r2SCAN on HSE06 geometries gives Mg replacing Si paired with B replacing Si in 4H-SiC (4H polytype, charge -1, spin 1, on the quasi-cubic site of Si and the quasi-cubic site of Si, about C1 symmetry, nucleus: C with 1 B at 1.67 Å, 2 Si at 1.88 to 1.89 Å and 1 Mg at 2.16 Å, with the most spin) (remark: the ground state is unsure) a spin density integrated over the atom's Voronoi cell of 0.565 electrons. DD-PBE0 on HSE06 geometries predicts that Sr replacing Hf paired with F replacing O in monoclinic HfO2 in P2_1/c (charge 0, spin 1/2, on the O site with 3 Hf at a mean 2.08 Å, about C1 symmetry, nucleus: Sr with 1 F at 2.30 Å and 6 O at 2.31 to 2.47 Å, part of the defect, 2.37 Å from the atom with the most spin) (remark: this charge is never the stable one) has a spin density integrated over the atom's Voronoi cell of 0.018 electrons. r2SCAN on HSE06 geometries predicts that Ni replacing Zr in monoclinic ZrO2 (charge -2, spin 1, about C1 symmetry, nucleus: Zr with 7 O at 1.97 to 2.33 Å, 3.8 Å from the atom with the most spin) has a spin density integrated over the atom's Voronoi cell of 0.006 electrons. DD-PBE0 on HSE06 geometries gives Au on Si's site next to Bi on Si's site in diamond cubic Si in Fd-3m (charge +1, spin 3/2, about C3v symmetry, nucleus: Si with 4 Si at 2.34 to 2.36 Å, 6.4 Å from the atom with the most spin, mean of 3 alike) (remark: the ground state is unsure) a spin density integrated over the atom's Voronoi cell of 0.028 electrons.